Computed values

DD-PBE0 on HSE06 geometries predicts that lanthanum-site hafnium next to a lanthanum vacancy in A-type lanthanum(III) oxide (charge -1, spin 1/2, about C1 symmetry, nucleus: La with 7 O at 2.36 to 2.86 Å, 2.86 Å from the atom with the most spin) (remark: this charge is never the stable one; not fully relaxed) has a spin density integrated over the atom's Voronoi cell of -0.009 electrons.
HSE06 ΔSCF on r²SCAN+rVV10 geometries gives a Cl atom (in Cl3Hf; bonded to Hf; Cl-Hf 2.34 Å) of reacted HfCl4 (split into Cl3Hf (on Hf and O) and Cl (on Hf)) on clean surface of HfO2 in the amorphous phase (adsorption density 0.84 nm⁻²) (remark: not checked against measurements; one small patch, and a learned potential made the glass; other products may be lower) a Cl 2p3/2 binding energy shift relative to Cl bonded to Hf in gas-phase HfCl4 of -2.10 eV.